r2SCAN+rVV10 predicts that Gd-doped wurtzite GaN with Gd on 25% of cation sites (stress-free, one quasi-random Ga36Gd12N48 cell) has an average Born effective charge of Ga perpendicular to the c axis of 2.71 e, a mean Born effective charge of gallium parallel to the c axis of 2.78 e, an average Born effective charge of Gd perpendicular to the c axis of 3.20 e, a mean Born effective charge of gadolinium parallel to the c axis of 3.50 e, an average Born effective charge of N perpendicular to the c axis of -2.84 e and a mean Born effective charge of nitrogen parallel to the c axis of -2.96 e.
r2SCAN+rVV10 gives Mg/Si co-substituted wurtzite GaN with cation-site fractions of 8.33% Mg and 8.33% Si ((0001) film at -2% biaxial strain, one quasi-random Ga40Mg4Si4N48 cell) an average Born effective charge of Ga perpendicular to the c axis of 2.60 e, a mean Born effective charge of gallium parallel to the c axis of 2.76 e, an average Born effective charge of Mg perpendicular to the c axis of 1.84 e, a mean Born effective charge of magnesium parallel to the c axis of 1.96 e, an average Born effective charge of Si perpendicular to the c axis of 3.17 e and a mean Born effective charge of silicon parallel to the c axis of 3.21 e.